Computed values

monoclinic PdPt8Ca2Sr (space group C2/m), neutral palladium on the platinum site (7-fold site), 36-atom host supercell, chemical potentials taken from the elemental phases / GAM (remark: doubtful: it includes the strain energy of another functional's geometry) / ΔEf: 0.3 eV
orthorhombic Al6Cu2RuW (space group Amm2), (010) slab, 8.5-Å-thick slab / HSE06 (remark: doubtful: it includes the strain energy of another functional's geometry) / surface formation energy: 1.4 J m⁻²
monoclinic BiSb3SeTe5 (space group Cm), nanosheet, 1L / LDA (remark: doubtful) / EA: 4.3 eV
orthorhombic MgSi2O5 (space group Cmcm), (001) slab, 4.8-Å-thick slab / PBEsol / EA: 4.4 eV
triclinic Mo13W2 (space group P-1) / MACE-MPA-0 (machine-learned potential) / B0: 317 GPa
monoclinic Si2CN4 (space group Pc), lithium on the silicon site, 1 out of 8 / optB86b-vdW / calculated maximum gap around the Fermi energy: 3.892 eV / calculated HOMO-LUMO gap: 0.079 eV
orthorhombic CdTlCl3 (space group Imma), mercury on the thallium site, 1 out of 6 / HLE17 / total magnetization of the cell: 1 μ_B / largest local magnetic moment (spin contribution): 0.488 μ_B
monoclinic Bi5Ga2Ba5 (space group C2/m), (110) slab, 13.4-Å-thick slab / PBEsol / average DOS within approximately ±0.2 eV of the Fermi level: 0.397 states/eV per atom
Zr3Zn3N (space group Fd-3m), Si substituting for Zn (12-fold site), 1 in 12 / HSE06 / average DOS within approximately ±0.4 eV of the Fermi level: 0.482 states/eV per atom
SrPdP (space group P63/mmc), (11-20) surface, 10.2 Å film / HSE06 (remark: doubtful: it includes the strain energy of another functional's geometry) / surface formation energy: 1.1 J m⁻²
AgTlO2 (space group R-3m), (11-20) surface, 5.1 Å film / LDA / IP: 5.7 eV
Sc8Bi3AsTe4 (space group R-3m), I substituting for Te (site 1 of 2), 1 in 8 / LDA / average DOS within approximately ±0.4 eV of the Fermi level: 0.557 states/eV per atom
hexagonal In3Pt2RhLa3 (space group P-62m), (10-10) slab, 6.6-Å-thick slab / r2SCAN+SOC / work function Φ: 2.7 eV
rhombohedral MoV2TiO6 (space group R3) / PBEsol / largest local magnetic moment (spin contribution): 1.496 μ_B
sulphotsumoite (Bi3Te2S), cobalt on the bismuth site (next to 6 Te), 1 out of 18 / LDA (remark: doubtful: it includes the strain energy of another functional's geometry) / substitutional energy: 1.4 eV
AgZn4 (space group I4/m), (110) surface, 8.7 Å film / HSE06 / work function Φ: 4.1 eV
tetragonal Rh5Ru4 (space group I4/mmm), (100) slab, 8.0-Å-thick slab / PBEsol / work function Φ: 4.5 eV
trigonal AlBNP (space group P3m1), (11-20) slab, 7.9-Å-thick slab / PBEsol / surface formation energy: 1.4 J m⁻²
Ga7As5Sb2 (space group Cm), Si substituting for Sb (site 1 of 2), 1 in 6 / r2SCAN / substitutional energy: 0.5 eV
tetragonal Al3Ga2Ti (space group P-4m2) / r2SCAN / average DOS within approximately ±0.4 eV of the Fermi level: 0.421 states/eV per atom
Fe4Pt5Ni (space group P4/mmm), Mn substituting for Pt (site 3 of 3), 20% Mn / HSE06 / average DOS within approximately ±0.4 eV of the Fermi level: 0.413 states/eV per atom / spin polarization near the Fermi level: -49.18 % / total magnetization of the cell: 19.67 μ_B / largest local magnetic moment (spin contribution): 3.958 μ_B
tetragonal CuCaO2 (space group P4/mmm) / HISS / average DOS within approximately ±0.4 eV of the Fermi level: 0.137 states/eV per atom
tetragonal Ga2Co3Fe (space group P4/mmm), (101) slab, 5.4-Å-thick slab / r2SCAN (remark: doubtful) / spin polarization near the Fermi level: -15.36 %
orthorhombic Ga2Mg4Sr (space group Cmmm) / PET-OMAD-S (machine-learned potential) / B0: 39 GPa